{"compound": "Sc₂Te₄Ti", "space_group": "C2/m", "method": "r2SCAN+rVV10", "bulk modulus [GPa]": 49}